DFT results

## Ga7CCl12 [R-3], at 2 GPa
DFT-LDA results
density of states within about 0.4 eV of the Fermi level: 0.156 states/eV per atom

## HfNb2TiO8 [#35]
GGA-PBEsol results
remark: doubtful: the average over energy may be far from the value at the Fermi level itself, and can even change the other way
density of states within about 0.4 eV of the Fermi level: 0.474 states/eV per atom